Simulation summary

Compound; Symmetry; Theory; Unsigned on-site spin magnetic moment (U, w/ SOC) [μB]
Na3LiU3Se8; R-3m; r2SCAN+rVV10; 1.86